Relaxed structures from a DFT study of interstitial Zn at the Al core of the 30° Shockley partial in AlP (F-43m)

They can include metastable forms and reference structures, such as a clean host or a free molecule. Learned potentials proposed many of the starting structures, and made any amorphous part.

The defect in the dipole's cell (Al288P288Zn, charge -2), relaxed in r2SCAN:
577
Lattice="20.7067 -18.9869 0.9243 19.6401 18.9869 -0.847 0 0 15.4947" pbc="T T T"
P 12.063 9.071 -0.37
Al 14.315 9.856 -0.25
Al 27.75 9.876 -0.298
P 16.6 5.915 -0.207
P 23.328 5.914 -0.174
Al 18.84 6.7 -0.173
Al 25.559 6.698 -0.226
P 18.818 9.071 -0.182
P 25.526 9.067 -0.224
Al 21.056 9.861 -0.175
P 14.34 12.235 -0.222
Al 23.296 13.027 -0.161
P 21.06 12.232 -0.135
Al 16.59 13.022 -0.145
P 16.646 15.394 -0.053
P 23.319 15.395 -0.08
Al 18.894 16.202 -0.029
Al 12.554 -2.817 0.245
Al 25.947 -2.76 0.209
Al 10.371 -6.083 0.449
P 30.555 -3.459 0.352
Al 30.54 -5.863 0.451
P 10.4 -3.765 0.454
P 8.107 -6.759 0.584
Al 5.904 -2.776 0.714
Al 32.83 -2.729 0.805
P 5.958 -0.404 0.922
P 39.754 -0.408 1.04
Al 3.792 0.415 0.964
Al 37.552 0.397 1.101
P 4.082 2.779 1.178
P 33.046 -0.38 1.251
Al 6.377 3.511 1.259
P 6.422 5.9 1.337
Al 33.326 3.622 1.452
P 33.356 5.98 1.475
Al 8.683 6.668 1.491
Al 10.939 9.892 1.544
P 9.266 -0.615 1.625
P 11.031 2.698 1.593
P 31.1 2.958 1.645
P 13.215 5.908 1.637
Al 28.889 6.753 1.597
P 28.875 9.109 1.619
Al 13.266 3.529 1.706
P 26.68 5.916 1.703
Al 15.461 6.697 1.717
P 15.449 9.072 1.697
Al 24.411 9.864 1.719
P 17.806 2.76 1.809
P 24.522 2.753 1.819
Al 20.037 3.546 1.823
Al 26.747 3.542 1.752
P 19.972 5.916 1.769
Al 22.206 6.704 1.761
P 22.177 9.073 1.757
Al 17.693 9.859 1.753
P 17.708 12.232 1.792
P 24.408 12.23 1.757
Al 19.949 13.026 1.811
P 29.018 -0.424 1.87
Al 11.381 0.352 1.917
Al 17.961 0.392 1.949
Al 24.661 0.384 1.92
P 19.991 15.397 1.896
Al 22.228 16.206 1.876
P 15.757 -0.406 1.969
P 22.436 -0.407 1.961
P 18.069 -16.215 2.136
Al 20.307 -15.415 2.101
P 20.333 -3.56 2.1
Al 15.863 -2.774 2.109
Al 22.566 -2.773 2.099
P 20.383 -13.041 2.172
Al 22.627 -12.253 2.182
Al 15.941 -12.233 2.234
P 22.652 -9.879 2.202
Al 18.175 -9.083 2.208
Al 24.901 -9.1 2.247
P 18.156 -6.715 2.19
P 24.893 -6.725 2.212
Al 20.388 -5.929 2.169
P 13.658 -3.588 2.191
P 27.097 -3.561 2.182
Al 29.338 -2.735 2.236
Al 31.071 0.66 2.247
P 15.945 -9.867 2.259
Al 13.688 -5.952 2.252
Al 27.138 -5.931 2.277
Al 9.258 -2.906 2.329
P 29.408 -9.92 2.374
Al 11.483 -9.139 2.37
P 11.483 -6.795 2.385
P 31.665 -6.699 2.418
Al 6.997 -5.959 2.536
Al 33.926 -5.943 2.632
P 7.01 -3.6 2.605
P 33.979 -3.568 2.724
Al 36.251 -2.787 2.821
Al 7.31 0.309 2.805
P 2.68 -0.405 2.869
Al 0.494 0.407 2.926
P 36.479 -0.422 3.037
Al 34.272 0.36 3.171
P 7.558 2.68 3.179
P 34.399 2.752 3.346
Al 32.237 6.761 3.429
Al 9.837 3.442 3.482
P 9.821 5.849 3.451
P 29.987 6.055 3.547
P 12.067 9.077 3.503
Al 30.028 3.714 3.597
Al 12.063 6.684 3.553
Al 25.558 6.713 3.641
P 25.529 9.081 3.646
Al 14.318 9.862 3.625
Al 27.754 9.891 3.567
P 14.426 2.756 3.678
P 27.86 2.762 3.692
Al 16.661 3.545 3.728
Al 23.39 3.546 3.744
P 16.602 5.918 3.667
P 23.328 5.917 3.696
Al 18.842 6.702 3.701
P 18.822 9.073 3.691
Al 21.06 9.865 3.698
P 14.341 12.241 3.654
P 21.068 12.235 3.736
Al 16.593 13.025 3.734
Al 23.304 13.034 3.707
Al 27.962 0.371 3.828
P 21.164 2.756 3.77
P 16.648 15.397 3.831
P 23.34 15.402 3.78
P 12.412 -0.421 3.922
P 19.073 -0.401 3.904
P 25.742 -0.406 3.894
Al 14.606 0.388 3.876
Al 21.294 0.387 3.88
Al 18.9 16.202 3.852
P 21.416 -16.207 4.028
Al 23.673 -15.414 4.041
Al 19.196 -2.769 4.024
Al 16.976 -15.423 4.097
P 23.747 -13.039 4.117
Al 19.273 -12.252 4.12
P 19.292 -9.879 4.142
Al 21.53 -9.091 4.137
P 21.516 -6.719 4.113
Al 17.027 -5.925 4.125
Al 23.757 -5.935 4.136
P 16.973 -3.557 4.061
P 23.704 -3.565 4.058
Al 12.518 -2.787 4.109
Al 25.943 -2.766 4.088
P 17.04 -13.046 4.157
Al 26.009 -12.275 4.186
P 26.036 -9.89 4.194
Al 14.823 -9.08 4.205
P 14.802 -6.715 4.194
P 28.299 -6.706 4.237
P 30.575 -3.468 4.233
P 12.597 -9.868 4.308
Al 28.288 -9.099 4.29
Al 10.349 -5.979 4.307
Al 30.546 -5.869 4.327
P 10.334 -3.634 4.287
P 8.11 -6.74 4.45
Al 5.932 -2.759 4.575
Al 32.865 -2.755 4.667
P 6.019 -0.39 4.694
Al 3.837 0.407 4.785
Al 31.122 0.652 4.818
P 39.761 -0.409 4.943
Al 37.553 0.393 5.005
P 4.099 2.775 5.037
P 33.185 -0.434 5.112
Al 6.398 3.498 5.107
P 6.429 5.892 5.195
Al 33.339 3.625 5.299
P 33.361 5.984 5.342
Al 8.687 6.667 5.36
Al 10.942 9.888 5.42
P 11.027 2.712 5.478
P 31.13 2.911 5.488
P 13.217 5.912 5.513
Al 28.871 6.8 5.49
P 28.865 9.152 5.504
P 9.118 -0.53 5.558
Al 13.258 3.532 5.587
Al 26.718 3.566 5.605
P 19.97 5.915 5.644
P 26.668 5.94 5.576
Al 15.462 6.699 5.592
Al 22.204 6.705 5.633
P 15.453 9.074 5.571
P 22.178 9.075 5.63
Al 17.699 9.861 5.627
Al 24.411 9.868 5.593
P 24.406 12.234 5.63
P 17.799 2.76 5.686
P 24.501 2.762 5.688
Al 20.032 3.544 5.698
P 17.719 12.233 5.665
Al 19.962 13.03 5.684
Al 22.262 16.211 5.745
P 22.399 -0.41 5.835
P 29.171 -0.361 5.757
Al 11.218 0.347 5.827
Al 17.925 0.391 5.822
Al 24.61 0.392 5.803
P 20.017 15.401 5.768
P 15.705 -0.396 5.851
P 18.081 -16.217 6.017
Al 20.317 -15.417 5.979
P 20.389 -13.042 6.048
Al 20.385 -5.93 6.042
P 20.326 -3.562 5.972
Al 15.831 -2.763 5.985
Al 22.557 -2.775 5.973
Al 22.632 -12.252 6.057
Al 15.945 -12.23 6.106
P 15.946 -9.864 6.13
P 22.658 -9.877 6.076
Al 18.176 -9.082 6.082
Al 24.906 -9.094 6.118
P 18.153 -6.714 6.062
P 24.903 -6.717 6.085
Al 13.666 -5.919 6.129
P 13.615 -3.554 6.07
P 27.12 -3.541 6.055
Al 29.364 -2.702 6.101
P 29.41 -9.922 6.246
Al 11.464 -9.069 6.249
Al 27.149 -5.919 6.151
Al 9.203 -2.752 6.206
P 11.442 -6.706 6.265
P 31.668 -6.705 6.295
Al 6.993 -5.948 6.404
Al 33.927 -5.946 6.512
P 7.003 -3.598 6.473
P 33.976 -3.572 6.615
Al 7.271 0.362 6.633
Al 36.244 -2.782 6.701
P 2.768 -0.4 6.738
Al 0.561 0.399 6.801
P 36.434 -0.412 6.932
Al 34.223 0.409 7.056
P 7.531 2.722 7.062
P 34.401 2.782 7.214
P 9.817 5.859 7.329
Al 32.231 6.763 7.29
Al 9.819 3.454 7.351
Al 29.994 3.66 7.394
P 29.991 6.018 7.398
Al 12.062 6.683 7.429
P 12.069 9.075 7.379
P 27.815 2.789 7.544
P 16.6 5.916 7.543
Al 25.551 6.72 7.52
P 25.528 9.09 7.523
Al 14.321 9.858 7.499
Al 27.747 9.922 7.45
P 14.349 12.235 7.527
Al 27.962 0.423 7.614
P 14.415 2.757 7.557
P 21.16 2.757 7.646
Al 16.653 3.542 7.607
Al 23.385 3.553 7.621
P 23.324 5.923 7.572
Al 18.841 6.701 7.576
P 18.823 9.074 7.567
Al 21.063 9.867 7.573
P 21.074 12.239 7.613
Al 16.599 13.023 7.604
Al 23.312 13.039 7.585
P 25.75 -0.397 7.735
P 16.662 15.395 7.696
P 23.357 15.41 7.665
Al 18.914 16.202 7.719
P 12.325 -0.398 7.835
P 19.056 -0.403 7.769
Al 14.544 0.388 7.772
Al 21.273 0.387 7.754
P 21.436 -16.211 7.9
Al 23.691 -15.422 7.905
P 16.961 -3.558 7.925
P 23.707 -3.563 7.926
Al 19.185 -2.771 7.894
Al 16.985 -15.417 7.971
P 17.044 -13.042 8.029
P 23.755 -13.045 7.989
Al 19.277 -12.251 7.993
Al 26.013 -12.275 8.045
P 19.295 -9.878 8.013
Al 21.533 -9.091 8.01
P 21.519 -6.719 7.984
Al 17.02 -5.926 7.994
Al 23.759 -5.934 8.006
Al 12.472 -2.758 8.002
Al 25.945 -2.759 7.953
P 26.037 -9.89 8.062
Al 14.818 -9.078 8.071
P 14.793 -6.713 8.057
P 28.297 -6.709 8.111
P 30.563 -3.48 8.104
P 12.587 -9.86 8.162
Al 28.288 -9.101 8.161
Al 10.312 -5.88 8.206
Al 30.543 -5.876 8.2
P 10.253 -3.51 8.21
P 8.098 -6.711 8.332
Al 5.959 -2.768 8.453
Al 32.833 -2.734 8.541
P 6.139 -0.399 8.592
Al 3.926 0.398 8.675
P 39.789 -0.41 8.799
P 33.015 -0.379 8.93
Al 37.58 0.393 8.857
P 4.102 2.774 8.915
Al 6.377 3.541 8.979
P 6.423 5.923 9.07
Al 33.315 3.616 9.164
P 33.351 5.977 9.205
Al 8.686 6.675 9.237
P 31.084 2.931 9.296
Al 28.875 6.787 9.345
Al 10.943 9.888 9.294
P 10.997 2.698 9.354
P 13.209 5.901 9.391
P 26.67 5.937 9.449
P 15.45 9.071 9.447
P 28.866 9.142 9.365
P 28.999 -0.424 9.545
Al 13.239 3.517 9.464
Al 26.722 3.564 9.495
P 19.97 5.915 9.52
Al 15.455 6.693 9.467
Al 22.203 6.706 9.512
P 22.178 9.076 9.507
Al 17.695 9.86 9.501
Al 24.411 9.871 9.471
P 17.716 12.234 9.54
P 24.409 12.238 9.512
P 17.798 2.758 9.561
P 24.504 2.762 9.562
Al 20.031 3.544 9.575
Al 19.959 13.031 9.558
P 20.015 15.403 9.645
Al 22.261 16.213 9.622
P 15.712 -0.402 9.711
P 22.407 -0.411 9.694
Al 17.928 0.389 9.691
Al 24.62 0.393 9.659
Al 20.326 -15.42 9.849
P 20.327 -3.563 9.838
Al 22.558 -2.777 9.842
Al 11.191 0.344 9.805
Al 31.058 0.648 9.839
P 18.09 -16.218 9.887
P 20.392 -13.046 9.92
Al 22.635 -12.257 9.927
P 22.657 -9.882 9.949
P 18.153 -6.718 9.927
Al 20.385 -5.932 9.912
P 13.611 -3.564 9.931
P 27.094 -3.56 9.928
Al 15.827 -2.768 9.853
Al 15.938 -12.236 9.975
P 15.944 -9.87 9.995
Al 18.174 -9.086 9.951
Al 24.904 -9.102 9.989
P 24.894 -6.726 9.957
Al 13.666 -5.926 9.997
Al 27.139 -5.933 10.024
Al 29.332 -2.735 9.965
P 29.41 -9.916 10.122
Al 11.462 -9.072 10.105
P 11.438 -6.708 10.115
P 31.671 -6.706 10.166
Al 6.997 -5.941 10.296
Al 9.225 -2.742 10.264
Al 33.93 -5.944 10.377
P 7.013 -3.588 10.375
P 33.982 -3.569 10.466
Al 36.253 -2.787 10.562
P 2.778 -0.396 10.603
Al 7.23 0.391 10.591
Al 0.56 0.398 10.669
P 36.451 -0.418 10.768
P 9.312 -0.5 10.851
Al 34.231 0.358 10.864
P 7.491 2.757 10.931
P 34.386 2.748 11.066
Al 9.79 3.441 11.225
Al 30.013 3.701 11.245
P 9.81 5.851 11.206
Al 32.233 6.755 11.154
P 29.983 6.045 11.27
Al 12.054 6.677 11.304
P 12.065 9.072 11.255
Al 27.753 9.889 11.326
P 14.417 2.741 11.431
P 27.845 2.758 11.412
P 16.597 5.913 11.417
P 23.328 5.917 11.447
Al 25.557 6.714 11.395
P 18.819 9.071 11.44
P 25.528 9.081 11.398
Al 14.315 9.861 11.373
Al 21.059 9.864 11.448
P 14.34 12.242 11.402
Al 27.911 0.365 11.478
P 21.166 2.754 11.52
Al 16.651 3.54 11.481
Al 23.391 3.547 11.498
Al 18.838 6.699 11.451
P 21.067 12.235 11.487
Al 16.592 13.026 11.478
Al 23.304 13.034 11.462
P 23.341 15.405 11.545
P 19.081 -0.404 11.632
P 25.704 -0.409 11.619
Al 21.298 0.385 11.625
P 16.647 15.4 11.574
Al 18.9 16.205 11.592
P 12.433 -0.427 11.741
Al 14.622 0.374 11.665
P 21.431 -16.213 11.779
Al 16.969 -15.428 11.833
Al 23.686 -15.423 11.783
P 16.974 -3.565 11.786
P 23.699 -3.57 11.8
Al 19.196 -2.772 11.762
Al 25.937 -2.766 11.831
P 17.037 -13.051 11.898
P 23.753 -13.046 11.864
Al 19.272 -12.257 11.862
Al 26.008 -12.267 11.926
P 19.29 -9.883 11.884
P 26.035 -9.885 11.94
Al 14.822 -9.088 11.938
Al 21.529 -9.095 11.882
P 14.802 -6.725 11.918
P 21.514 -6.723 11.856
Al 17.027 -5.931 11.861
Al 23.754 -5.94 11.88
Al 12.516 -2.787 11.892
P 12.595 -9.875 12.015
Al 28.287 -9.098 12.037
P 28.297 -6.706 11.985
P 30.574 -3.477 11.961
Al 10.347 -5.978 12.104
Al 30.546 -5.876 12.068
P 10.327 -3.634 12.147
P 8.107 -6.743 12.21
Al 5.936 -2.768 12.335
Al 32.859 -2.756 12.405
Al 31.095 0.633 12.405
P 6.061 -0.395 12.509
Al 3.867 0.404 12.578
P 39.756 -0.405 12.663
Al 37.537 0.393 12.733
P 33.155 -0.427 12.832
P 4.087 2.777 12.799
Al 6.362 3.546 12.862
Al 33.323 3.612 13.016
P 6.417 5.925 12.953
P 33.352 5.971 13.073
Al 8.682 6.675 13.11
P 10.972 2.651 13.222
P 31.106 2.901 13.15
Al 28.883 6.761 13.238
P 28.872 9.114 13.248
Al 10.94 9.892 13.168
Al 13.228 3.487 13.333
P 13.198 5.879 13.262
P 26.675 5.921 13.322
Al 15.446 6.682 13.339
P 15.443 9.062 13.318
Al 24.408 9.857 13.345
P 29.116 -0.404 13.375
P 17.811 2.759 13.431
P 24.514 2.755 13.437
Al 20.041 3.545 13.448
Al 26.736 3.548 13.354
P 19.972 5.915 13.392
Al 22.206 6.701 13.384
P 22.174 9.07 13.38
Al 17.689 9.854 13.374
P 17.709 12.228 13.411
P 24.398 12.222 13.385
Al 19.951 13.026 13.431
P 19.998 15.398 13.515
Al 22.237 16.21 13.496
P 15.792 -0.414 13.584
P 22.413 -0.411 13.582
Al 11.159 0.289 13.634
Al 17.985 0.392 13.566
Al 24.628 0.386 13.56
Al 20.309 -15.421 13.722
P 20.328 -3.563 13.713
Al 15.867 -2.781 13.727
Al 22.56 -2.777 13.718
P 18.067 -16.218 13.761
P 20.384 -13.046 13.793
Al 22.63 -12.256 13.801
Al 15.937 -12.239 13.847
P 22.655 -9.88 13.823
Al 18.173 -9.087 13.824
P 18.153 -6.718 13.801
P 24.897 -6.722 13.832
Al 20.385 -5.932 13.786
P 13.664 -3.598 13.803
P 27.107 -3.547 13.798
Al 29.35 -2.725 13.817
P 15.942 -9.873 13.868
Al 24.903 -9.099 13.868
Al 13.692 -5.959 13.871
Al 27.143 -5.923 13.899
P 29.408 -9.916 13.996
Al 11.482 -9.143 13.979
P 11.486 -6.802 13.987
P 31.665 -6.699 14.042
Al 9.217 -2.909 14.136
Al 6.988 -5.977 14.164
P 6.98 -3.624 14.249
Al 33.923 -5.94 14.258
P 33.966 -3.563 14.362
Al 36.236 -2.778 14.444
P 2.722 -0.4 14.485
Al 0.522 0.403 14.536
Al 7.091 0.387 14.517
P 36.408 -0.406 14.665
P 9.192 -0.608 14.815
Al 34.19 0.41 14.804
P 7.494 2.736 14.807
P 34.361 2.784 14.96
Al 32.241 6.731 15.038
Zn 30.952 0.795 15.104
Al 9.803 3.44 15.099
P 9.809 5.847 15.076
P 30.007 5.97 15.145
Al 30.032 3.598 15.159
Al 12.055 6.676 15.173
P 14.429 2.745 15.295
P 27.842 2.763 15.291
Al 16.662 3.543 15.347
Al 28.043 0.402 15.357
P 21.174 2.755 15.395
Al 23.401 3.545 15.373
P 12.5 -0.451 15.511
P 19.091 -0.404 15.525
P 25.798 -0.397 15.484
Al 14.668 0.381 15.492
Al 21.304 0.385 15.511
Al 19.206 -2.772 15.643
P 21.419 -16.209 15.651
Al 16.957 -15.421 15.713
Al 23.674 -15.415 15.662
P 23.747 -13.041 15.739
Al 19.269 -12.253 15.737
P 21.515 -6.718 15.731
Al 17.033 -5.935 15.743
P 16.987 -3.568 15.674
P 23.708 -3.562 15.674
P 17.033 -13.045 15.775
Al 26.006 -12.273 15.811
P 19.289 -9.879 15.76
P 26.034 -9.889 15.818
Al 14.825 -9.098 15.819
Al 21.528 -9.091 15.756
P 14.811 -6.734 15.806
Al 23.758 -5.934 15.755
P 12.602 -9.901 15.909
Al 28.286 -9.098 15.911
P 28.296 -6.706 15.859
